Computed values

1. Rb2PdSb2 (Cmcm): r2SCAN+rVV10 effective mass of holes in the c direction 0.84 mₑ, m_h* (∥ a) 1.5 mₑ, effective mass of holes in the b direction 4.7 mₑ
2. trigonal AgUI6 (#162): r2SCAN+rVV10 hole effective mass in the ab plane 2.6 mₑ, effective mass of holes in the c direction 1.4 mₑ
3. ZnSnO3 (R-3c): r2SCAN meta-GGA hole effective mass in the ab plane 1.8 mₑ, effective mass of holes in the c direction 9.5 mₑ
4. trigonal NaZnAlF6 (#163): r2SCAN meta-GGA hole effective mass in the ab plane 14 mₑ
5. monoclinic MgZn2Ti3O8 (#12): r2SCAN+U effective mass of holes in the c direction 5.3 mₑ, effective mass of holes in the b direction 7.8 mₑ, m_h* (⊥ bc plane) 22 mₑ
6. monoclinic BaHgBr6 (#10): r2SCAN+rVV10 hole effective mass along [10−1] 0.21 mₑ, effective mass of holes in the b direction 4.7 mₑ, hole effective mass along [101] 23 mₑ
7. orthorhombic TlCdScF6 (#74): r2SCAN meta-GGA m_h* (∥ a) 4.9 mₑ, effective mass of holes in the b direction 16 mₑ, effective mass of holes in the c direction 20 mₑ
8. triclinic C24H20FeN10O2 (#2): r2SCAN+rVV10 hole effective mass at 10° from [111] 36 mₑ
9. monoclinic Cs2KPbF8 (#10): r2SCAN meta-GGA hole effective mass at 4° from the c axis 5.0 mₑ, effective mass of holes in the b direction 32 mₑ
10. monoclinic Gd(SO4)(OH) (#14): r2SCAN meta-GGA hole effective mass at 12° from [10−1] 2.2 mₑ, hole effective mass at 15° from [101] 4.5 mₑ, effective mass of holes in the b direction 35 mₑ
11. tetragonal K2PtI6 (potassium iodoplatinate) (#128): r2SCAN+rVV10 hole effective mass in the ab plane 1.3 mₑ, effective mass of holes in the c direction 5.9 mₑ
12. SrBeZr2N4 (Cmcm): r2SCAN meta-GGA m_h* (∥ a) 0.72 mₑ, effective mass of holes in the c direction 0.73 mₑ, effective mass of holes in the b direction 2.5 mₑ
13. CsBaCrCl6 (P312): r2SCAN+U+rVV10 hole effective mass in the ab plane 24 mₑ, effective mass of holes in the c direction 6.8 mₑ
14. monoclinic CrPSe3S (#12): r2SCAN+rVV10 effective mass of holes in the b direction 0.61 mₑ, m_h* (⊥ bc plane) 1.1 mₑ, effective mass of holes in the c direction 30 mₑ
15. monoclinic Cs2Sr2PuO6 (#12): r2SCAN meta-GGA effective mass of holes in the b direction 17 mₑ, hole effective mass at 9° from the normal to the ab plane 35 mₑ, valence-band hole effective mass at an angle of 9° to a 39 mₑ
16. (C4N2S6F4)(AsF6)2 (P-1): r2SCAN+rVV10 effective hole mass along a direction 2 degrees from the crystallographic b axis 3.2 mₑ
17. monoclinic CaCr(PO4)2 (#12): r2SCAN+U effective mass of holes in the b direction 3.2 mₑ, effective mass of holes in the c direction 4.3 mₑ, m_h* (⊥ bc plane) 12 mₑ
18. Tl2RuCl6 (I4/mmm): r2SCAN+rVV10 hole effective mass in the ab plane 4.2 mₑ, effective mass of holes in the c direction 17 mₑ
19. tetragonal AgAlO2 (silver aluminium oxide) (#122): r2SCAN meta-GGA hole effective mass in the ab plane 2.1 mₑ
20. orthorhombic CaGaB3O7 (#67): r2SCAN meta-GGA m_h* (∥ a) 0.86 mₑ, effective mass of holes in the b direction 2.3 mₑ, effective mass of holes in the c direction 2.8 mₑ
21. triclinic C12H15N3O (#2): r2SCAN+rVV10 effective mass of holes at 12° to the ac-plane normal 2.3 mₑ, valence-band hole effective mass at an angle of 10° to a 4.5 mₑ
22. FeZrBr7 (Pc): r2SCAN+U+rVV10 effective mass of holes in the b direction 12 mₑ, hole effective mass at 4° from the normal to the bc plane 15 mₑ, hole effective mass at 4° from the c axis 20 mₑ
23. monoclinic Li5ScO4 (#10): r2SCAN meta-GGA hole effective mass at 4° from [101] 1.4 mₑ, hole effective mass at 2° from [10−1] 3.2 mₑ, effective mass of holes in the b direction 4.5 mₑ
24. monoclinic K2IrCl4F2 (#12): r2SCAN meta-GGA hole effective mass at 11° from the normal to the bc plane 3.1 mₑ, effective mass of holes in the b direction 3.5 mₑ, hole effective mass at 11° from the c axis 6.1 mₑ